Relaxed structures from a DFT study of these cases, among others:
- the reaction HF(g) → HF(surface, split or whole) on α-cristobalite SiO2(101) with 4.9 single silanols per nm², after adsorbing 0.6 HF per nm²
- the removal of one surface atom as H2O(g) on α-cristobalite SiO2(101) with 4.9 single silanols per nm², after adsorbing 0.6 HF per nm²
- the reaction HF(g) → HF(surface, split or whole) on α-cristobalite SiO2(101) with 4.9 single silanols per nm², after adsorbing 1.2 HF per nm²
- the removal of one surface atom as H2O(g) on α-cristobalite SiO2(101) with 4.9 single silanols per nm², after adsorbing 1.2 HF per nm²
- the reaction HF(g) → HF(surface, split or whole) on α-cristobalite SiO2(101) with 4.9 single silanols per nm², after adsorbing 2.5 HF per nm²
- the removal of one surface atom as H2O(g) on α-cristobalite SiO2(101) with 4.9 single silanols per nm², after adsorbing 2.5 HF per nm²
- the reaction HF(g) → HF(surface, split or whole) on α-cristobalite SiO2(101) with 4.9 single silanols per nm², after adsorbing 3.7 HF per nm²
- the removal of one surface atom as H2O(g) on α-cristobalite SiO2(101) with 4.9 single silanols per nm², after adsorbing 3.7 HF per nm²

They can include metastable forms and reference structures, such as a clean host or a free molecule. Learned potentials proposed many of the starting structures, and made any amorphous part.

The surface at one coverage (FH17O64Si32), relaxed in r2SCAN+rVV10 with the first 40 atoms held:
114
Lattice="12.8567 0 0 -2.0524 12.6918 0 0 0 28" pbc="T T F"
H 7.08 2.814 2
H 3.353 5.987 2
H -0.375 9.16 2
H 8.755 12.333 2
H 1.73 0.184 2.474
H 10.859 3.357 2.474
H 7.132 6.53 2.474
H 3.405 9.703 2.474
O 5.86 1.102 3.332
O 2.133 4.275 3.332
O 11.262 7.448 3.332
O 7.535 10.621 3.332
Si 6.589 2.542 3.355
Si 2.862 5.715 3.355
Si -0.866 8.888 3.355
Si 8.264 12.061 3.355
Si 2.254 0.295 3.843
O 9.267 0.518 3.773
Si 11.383 3.467 3.843
O 5.539 3.691 3.773
Si 7.656 6.64 3.843
O 1.812 6.864 3.773
Si 3.929 9.813 3.843
O 10.941 10.037 3.773
O 0 2.816 3.898
O 9.129 5.989 3.898
O 5.402 9.162 3.898
O 1.675 12.335 3.898
Si 5.232 0.017 4.345
O 2.383 1.84 4.29
Si 1.505 3.19 4.345
O 11.512 5.013 4.29
Si 10.634 6.363 4.345
O 7.785 8.186 4.29
Si 6.907 9.536 4.345
O 4.058 11.358 4.29
O 7.806 2.577 4.414
O 4.078 5.75 4.414
O 0.351 8.923 4.414
O 9.481 12.096 4.414
Si 1.644 8.064 4.847
Si 9.105 1.719 4.855
O 10.407 2.675 4.861
Si 5.377 4.89 4.852
O 6.676 5.851 4.865
O 2.956 9.01 4.867
Si 10.784 11.239 4.852
O -0.774 12.196 4.862
O 5.267 0.667 5.818
O 1.546 3.841 5.817
O 10.648 7.013 5.823
O 6.899 10.139 5.843
O 5.191 4.306 6.347
O 1.388 7.488 6.332
O 8.928 1.148 6.356
O 10.624 10.667 6.355
O 0.106 2.151 7.205
O 9.205 5.347 7.234
O 1.855 11.634 7.238
Si 4.629 0.393 7.269
Si 0.882 3.57 7.256
Si 10.003 6.755 7.275
Si 6.299 9.959 7.328
O 5.508 8.541 7.414
O 3.565 1.563 7.608
O -0.148 4.763 7.598
O 8.994 7.957 7.658
O 5.296 11.171 7.667
Si 1.919 7.65 7.848
Si 9.428 1.364 7.884
Si 5.678 4.479 7.882
O 3.391 6.985 7.948
Si -1.718 10.883 7.879
O 10.901 0.744 8.108
O 7.159 3.892 8.107
O -0.244 10.275 8.111
O 9.559 2.934 8.246
O 5.778 6.048 8.28
Si 4.893 7.383 8.342
O 2.101 9.198 8.264
O -1.617 12.447 8.259
O 5.79 0.465 8.387
Si 12.445 1.124 8.356
O 2.043 3.581 8.382
Si 8.699 4.294 8.365
O 11.176 6.756 8.387
O 7.514 10 8.391
Si 1.311 10.607 8.376
Si 3.351 2.699 8.745
O 4.636 3.68 8.824
Si -0.374 5.878 8.752
O 0.907 6.866 8.835
Si 8.819 9.123 8.77
O 10.103 10.097 8.836
Si 5.054 12.308 8.81
O 8.388 0.607 8.857
O -0.196 1.834 9.809
O 8.888 4.981 9.83
F 4.908 7.898 9.843
O 1.547 11.28 9.837
H 0.697 1.768 10.173
O 2.988 2.002 10.17
H 9.78 4.943 10.199
O -0.721 5.151 10.165
O 8.538 8.494 10.244
H 2.457 11.269 10.171
O 4.686 11.66 10.234
H -0.388 4.256 10.298
H 3.405 1.158 10.376
H 8.651 7.546 10.368
H 5.32 11.055 10.699
H 7.059 9.567 11.173
H 5.638 9.078 11.351
O 6.19 9.855 11.49

The surface at one coverage (F2H18O64Si32), relaxed in r2SCAN+rVV10 with the first 40 atoms held:
116
Lattice="12.8567 0 0 -2.0524 12.6918 0 0 0 28" pbc="T T F"
H 7.08 2.814 2
H 3.353 5.987 2
H -0.375 9.16 2
H 8.755 12.333 2
H 1.73 0.184 2.474
H 10.859 3.357 2.474
H 7.132 6.53 2.474
H 3.405 9.703 2.474
O 5.86 1.102 3.332
O 2.133 4.275 3.332
O 11.262 7.448 3.332
O 7.535 10.621 3.332
Si 6.589 2.542 3.355
Si 2.862 5.715 3.355
Si -0.866 8.888 3.355
Si 8.264 12.061 3.355
Si 2.254 0.295 3.843
O 9.267 0.518 3.773
Si 11.383 3.467 3.843
O 5.539 3.691 3.773
Si 7.656 6.64 3.843
O 1.812 6.864 3.773
Si 3.929 9.813 3.843
O 10.941 10.037 3.773
O 0 2.816 3.898
O 9.129 5.989 3.898
O 5.402 9.162 3.898
O 1.675 12.335 3.898
Si 5.232 0.017 4.345
O 2.383 1.84 4.29
Si 1.505 3.19 4.345
O 11.512 5.013 4.29
Si 10.634 6.363 4.345
O 7.785 8.186 4.29
Si 6.907 9.536 4.345
O 4.058 11.358 4.29
O 7.806 2.577 4.414
O 4.078 5.75 4.414
O 0.351 8.923 4.414
O 9.481 12.096 4.414
Si 5.372 4.89 4.846
Si 1.647 8.066 4.844
Si 9.105 1.717 4.854
O 10.403 2.68 4.863
O 6.68 5.843 4.869
O 2.957 9.012 4.866
Si 10.785 11.239 4.853
O -0.774 12.198 4.86
O 5.291 0.682 5.809
O 1.538 3.851 5.817
O 10.625 6.977 5.841
O 6.917 10.141 5.84
O 8.937 1.13 6.349
O 5.134 4.303 6.331
O 1.412 7.488 6.33
O 10.644 10.662 6.355
O 0.129 2.15 7.204
O 1.923 11.609 7.203
Si 4.676 0.375 7.263
Si 0.914 3.562 7.271
Si 10.064 6.786 7.341
Si 6.365 9.939 7.342
O 9.267 5.374 7.42
O 5.646 8.486 7.441
O 3.592 1.518 7.621
O -0.109 4.742 7.678
O 9.072 7.989 7.734
O 5.313 11.109 7.686
Si 5.683 4.427 7.843
Si 2.011 7.651 7.821
Si 9.461 1.309 7.873
O 7.167 3.795 7.924
O 3.483 6.985 7.871
Si -1.655 10.883 7.865
O 10.943 0.706 8.069
O -0.177 10.266 8.065
O 9.578 2.883 8.25
O 2.185 9.196 8.245
O -1.544 12.452 8.229
Si 12.481 1.104 8.341
Si 8.666 4.198 8.332
O 5.836 5.977 8.289
Si 4.979 7.335 8.338
Si 1.375 10.593 8.347
O 5.843 0.444 8.373
O 2.097 3.555 8.373
O 11.301 6.814 8.379
O 7.591 10.044 8.382
Si 3.386 2.657 8.753
O 4.687 3.622 8.825
Si -0.273 5.917 8.778
O 1.032 6.865 8.835
Si 8.881 9.175 8.834
Si 5.086 12.263 8.815
O 8.436 0.545 8.852
O 10.192 10.121 8.858
O -0.197 1.8 9.803
F 8.666 4.696 9.84
F 4.942 7.828 9.844
O 1.598 11.278 9.805
H 0.69 1.747 10.186
O 3.02 1.97 10.18
H 2.503 11.257 10.153
O 4.706 11.637 10.244
O -0.57 5.308 10.257
O 8.547 8.626 10.309
H 3.407 1.108 10.371
H -0.465 4.36 10.39
H 5.336 11.018 10.704
H 9.145 7.97 10.754
H 7.091 9.552 11.147
H 10.81 6.386 11.162
H 9.369 5.941 11.308
H 5.675 9.057 11.379
O 9.945 6.697 11.467
O 6.219 9.847 11.464

The surface at one coverage (F4H20O64Si32), relaxed in r2SCAN+rVV10 with the first 40 atoms held:
120
Lattice="12.8567 0 0 -2.0524 12.6918 0 0 0 28" pbc="T T F"
H 7.08 2.814 2
H 3.353 5.987 2
H -0.375 9.16 2
H 8.755 12.333 2
H 1.73 0.184 2.474
H 10.859 3.357 2.474
H 7.132 6.53 2.474
H 3.405 9.703 2.474
O 5.86 1.102 3.332
O 2.133 4.275 3.332
O 11.262 7.448 3.332
O 7.535 10.621 3.332
Si 6.589 2.542 3.355
Si 2.862 5.715 3.355
Si -0.866 8.888 3.355
Si 8.264 12.061 3.355
Si 2.254 0.295 3.843
O 9.267 0.518 3.773
Si 11.383 3.467 3.843
O 5.539 3.691 3.773
Si 7.656 6.64 3.843
O 1.812 6.864 3.773
Si 3.929 9.813 3.843
O 10.941 10.037 3.773
O 0 2.816 3.898
O 9.129 5.989 3.898
O 5.402 9.162 3.898
O 1.675 12.335 3.898
Si 5.232 0.017 4.345
O 2.383 1.84 4.29
Si 1.505 3.19 4.345
O 11.512 5.013 4.29
Si 10.634 6.363 4.345
O 7.785 8.186 4.29
Si 6.907 9.536 4.345
O 4.058 11.358 4.29
O 7.806 2.577 4.414
O 4.078 5.75 4.414
O 0.351 8.923 4.414
O 9.481 12.096 4.414
Si 9.104 1.719 4.842
Si 5.377 4.892 4.842
Si 1.65 8.065 4.842
Si 10.779 11.238 4.842
O 10.407 2.675 4.863
O 6.679 5.848 4.863
O 2.952 9.021 4.863
O -0.775 12.194 4.863
O 5.259 0.648 5.835
O 1.532 3.821 5.835
O 10.661 6.994 5.835
O 6.934 10.167 5.835
O 8.915 1.107 6.321
O 5.188 4.279 6.321
O 1.46 7.452 6.321
O 10.59 10.626 6.321
Si 4.728 0.391 7.337
Si 1 3.564 7.337
Si 10.13 6.737 7.337
Si 6.403 9.91 7.337
O 0.248 2.145 7.374
O 9.377 5.319 7.373
O 5.65 8.492 7.374
O 1.922 11.665 7.374
Si 9.573 1.295 7.787
O 3.703 1.566 7.766
Si 5.846 4.468 7.787
O -0.024 4.739 7.765
Si 2.119 7.641 7.787
O 9.105 7.912 7.766
Si -1.608 10.814 7.787
O 5.378 11.085 7.765
O 11.03 0.612 7.855
O 7.303 3.785 7.855
O 3.576 6.958 7.855
O -0.152 10.131 7.854
O 9.733 2.853 8.162
O 6.006 6.026 8.161
O 2.279 9.198 8.162
O -1.448 12.371 8.162
O 5.964 0.458 8.381
Si 12.528 0.988 8.352
O 2.236 3.631 8.381
Si 8.8 4.161 8.352
O 11.366 6.804 8.381
Si 5.073 7.334 8.352
O 7.639 9.977 8.38
Si 1.346 10.507 8.352
O 8.583 0.562 8.834
Si 3.553 2.803 8.784
O 4.856 3.735 8.833
Si -0.175 5.976 8.784
O 1.128 6.908 8.833
Si 8.954 9.149 8.784
O 10.258 10.081 8.833
Si 5.227 12.322 8.784
O 12.622 1.381 9.908
O 8.895 4.554 9.907
O 5.168 7.727 9.907
O 1.44 10.9 9.908
H 11.986 2.018 10.343
F 3.356 2.257 10.255
H 8.259 5.191 10.343
F -0.372 5.429 10.255
H 4.531 8.364 10.343
F 8.758 8.603 10.255
H 0.804 11.538 10.343
F 5.031 11.776 10.255
H 1.108 0.279 10.773
H 10.238 3.454 10.773
H 6.511 6.627 10.773
H 2.783 9.799 10.773
O 11.066 3.093 11.132
O 7.339 6.266 11.132
O 3.612 9.439 11.132
O -0.113 12.614 11.131
H 2.484 0.706 11.257
H 11.612 3.875 11.265
H 7.885 7.048 11.265
H 4.158 10.221 11.264

The surface at one coverage (F6H22O64Si32), relaxed in r2SCAN+rVV10 with the first 40 atoms held:
124
Lattice="12.8567 0 0 -2.0524 12.6918 0 0 0 28" pbc="T T F"
H 7.08 2.814 2
H 3.353 5.987 2
H -0.375 9.16 2
H 8.755 12.333 2
H 1.73 0.184 2.474
H 10.859 3.357 2.474
H 7.132 6.53 2.474
H 3.405 9.703 2.474
O 5.86 1.102 3.332
O 2.133 4.275 3.332
O 11.262 7.448 3.332
O 7.535 10.621 3.332
Si 6.589 2.542 3.355
Si 2.862 5.715 3.355
Si -0.866 8.888 3.355
Si 8.264 12.061 3.355
Si 2.254 0.295 3.843
O 9.267 0.518 3.773
Si 11.383 3.467 3.843
O 5.539 3.691 3.773
Si 7.656 6.64 3.843
O 1.812 6.864 3.773
Si 3.929 9.813 3.843
O 10.941 10.037 3.773
O 0 2.816 3.898
O 9.129 5.989 3.898
O 5.402 9.162 3.898
O 1.675 12.335 3.898
Si 5.232 0.017 4.345
O 2.383 1.84 4.29
Si 1.505 3.19 4.345
O 11.512 5.013 4.29
Si 10.634 6.363 4.345
O 7.785 8.186 4.29
Si 6.907 9.536 4.345
O 4.058 11.358 4.29
O 7.806 2.577 4.414
O 4.078 5.75 4.414
O 0.351 8.923 4.414
O 9.481 12.096 4.414
Si 9.106 1.72 4.842
Si 5.38 4.894 4.85
Si 1.648 8.065 4.843
Si 10.778 11.237 4.841
O 10.407 2.677 4.864
O 6.682 5.85 4.862
O 2.952 9.019 4.865
O -0.775 12.192 4.865
O 5.245 0.636 5.841
O 1.529 3.809 5.84
O 10.68 7.009 5.826
O 6.918 10.162 5.84
O 8.919 1.119 6.325
O 5.217 4.311 6.344
O 1.435 7.454 6.319
O 10.569 10.612 6.312
Si 4.694 0.356 7.333
O 0.234 2.097 7.339
Si 0.974 3.524 7.328
O 9.371 5.273 7.252
Si 10.108 6.708 7.299
O 5.61 8.445 7.316
Si 6.361 9.868 7.327
O 1.896 11.622 7.349
O -0.069 4.69 7.742
O 9.058 7.857 7.725
Si 9.552 1.276 7.806
O 3.659 1.518 7.768
Si 5.806 4.482 7.846
Si 2.062 7.616 7.8
Si -1.649 10.776 7.788
O 5.325 11.022 7.783
O 11.012 0.611 7.897
O 3.52 6.936 7.871
O -0.191 10.095 7.859
O 7.276 3.818 7.953
O 9.688 2.837 8.204
O 2.225 9.167 8.204
O -1.485 12.327 8.177
Si 8.803 4.172 8.287
O 5.939 6.032 8.263
O 5.926 0.414 8.383
Si 12.524 0.969 8.362
O 2.187 3.584 8.394
O 11.305 6.739 8.384
Si 5.008 7.352 8.356
O 7.587 9.907 8.385
Si 1.302 10.491 8.351
O 8.56 0.493 8.803
Si 3.507 2.756 8.79
O 4.796 3.696 8.817
Si -0.228 5.914 8.775
O 1.064 6.861 8.825
Si 8.91 9.08 8.763
O 10.209 10.019 8.813
Si 5.191 12.279 8.781
F 8.974 4.812 9.724
O -0.182 1.388 9.9
O 5.067 7.887 9.873
O 1.39 10.93 9.893
F -0.442 5.339 10.232
F 8.72 8.486 10.217
F 3.323 2.203 10.258
H 4.389 8.506 10.288
H 0.743 11.564 10.332
F 5.008 11.767 10.27
H 12.024 1.987 10.399
H 1.097 0.309 10.754
H 2.681 9.887 10.767
H 6.177 7.147 11.011
H 11.266 3.829 11.081
F 6.53 4.301 11.143
O 3.493 9.494 11.136
O -0.163 12.588 11.147
O 8.429 2.445 11.154
H 10.117 2.773 11.207
O 11.096 2.892 11.217
H 7.763 3.158 11.235
H 6.692 5.269 11.324
H 7.691 7.025 11.283
H 4.053 10.257 11.312
H 2.452 0.65 11.353
O 6.838 6.67 11.556
H 8.105 1.722 11.697

The surface at one coverage (F8H24O64Si32), relaxed in r2SCAN+rVV10 with the first 40 atoms held:
128
Lattice="12.8567 0 0 -2.0524 12.6918 0 0 0 28" pbc="T T F"
H 7.08 2.814 2
H 3.353 5.987 2
H -0.375 9.16 2
H 8.755 12.333 2
H 1.73 0.184 2.474
H 10.859 3.357 2.474
H 7.132 6.53 2.474
H 3.405 9.703 2.474
O 5.86 1.102 3.332
O 2.133 4.275 3.332
O 11.262 7.448 3.332
O 7.535 10.621 3.332
Si 6.589 2.542 3.355
Si 2.862 5.715 3.355
Si -0.866 8.888 3.355
Si 8.264 12.061 3.355
Si 2.254 0.295 3.843
O 9.267 0.518 3.773
Si 11.383 3.467 3.843
O 5.539 3.691 3.773
Si 7.656 6.64 3.843
O 1.812 6.864 3.773
Si 3.929 9.813 3.843
O 10.941 10.037 3.773
O 0 2.816 3.898
O 9.129 5.989 3.898
O 5.402 9.162 3.898
O 1.675 12.335 3.898
Si 5.232 0.017 4.345
O 2.383 1.84 4.29
Si 1.505 3.19 4.345
O 11.512 5.013 4.29
Si 10.634 6.363 4.345
O 7.785 8.186 4.29
Si 6.907 9.536 4.345
O 4.058 11.358 4.29
O 7.806 2.577 4.414
O 4.078 5.75 4.414
O 0.351 8.923 4.414
O 9.481 12.096 4.414
Si 9.103 1.72 4.844
Si 5.376 4.891 4.85
Si 1.649 8.064 4.845
Si 10.78 11.238 4.845
O 10.409 2.672 4.867
O 6.681 5.845 4.864
O 2.953 9.02 4.866
O -0.774 12.194 4.866
O 5.27 0.651 5.828
O 1.534 3.816 5.833
O 10.662 6.974 5.843
O 6.936 10.176 5.83
O 8.894 1.125 6.328
O 5.17 4.308 6.335
O 1.437 7.48 6.332
O 10.59 10.646 6.335
Si 4.692 0.367 7.304
O 0.242 2.111 7.332
Si 0.996 3.545 7.327
Si 10.125 6.69 7.339
O 5.687 8.394 7.26
Si 6.381 9.852 7.311
O 1.898 11.617 7.275
O 9.405 5.245 7.356
O 3.645 1.512 7.716
O -0.054 4.7 7.733
Si 9.501 1.25 7.82
Si 5.776 4.423 7.834
O 3.541 6.985 7.848
Si 2.066 7.623 7.816
O 9.074 7.842 7.752
Si -1.674 10.792 7.831
O 5.307 10.975 7.754
O 10.982 0.607 7.873
O 7.26 3.788 7.863
O -0.202 10.139 7.931
O 2.204 9.178 8.243
Si 12.483 0.987 8.298
O 9.634 2.79 8.283
Si 8.754 4.137 8.332
O 5.918 5.974 8.277
Si 5.048 7.32 8.287
Si 1.319 10.514 8.29
O -1.532 12.346 8.258
O 5.903 0.362 8.373
O 2.204 3.582 8.385
O 11.344 6.752 8.397
O 7.593 9.902 8.376
O 8.541 0.419 8.809
Si 3.484 2.696 8.826
O 4.819 3.598 8.817
Si -0.204 5.903 8.799
O 1.092 6.851 8.836
Si 8.898 9.059 8.797
O 10.193 10.014 8.833
Si 5.159 12.214 8.781
F 5.114 8.019 9.704
F 12.491 1.546 9.779
F 8.782 4.701 9.8
F 1.412 11.113 9.753
F -0.398 5.301 10.236
F 8.689 8.492 10.243
F 4.929 11.646 10.233
O 3.158 2.096 10.28
H 3.808 1.478 10.729
O 3.859 5.766 10.752
O 6.897 2.053 10.953
H 4.547 5.111 11.031
H 4.199 6.609 11.067
H 6.432 2.894 11.232
H 2.861 12.351 11.218
H 5.703 1.013 11.381
H 1.784 2.358 11.358
O 4.825 0.56 11.546
H 7.688 2.013 11.499
H 0.328 2.212 11.842
F 5.549 4.048 11.761
H 2.577 5.36 11.943
O 1.202 2.484 12.134
H 1.593 4.295 12.516
O 2.154 5.047 12.773
H 4.875 3.932 12.861
H 3.829 0.97 13.095
H 2.437 1.599 13.329
H 3.373 4.387 13.436
O 4.217 3.875 13.724
O 3.3 1.452 13.753
H 3.915 2.912 13.81
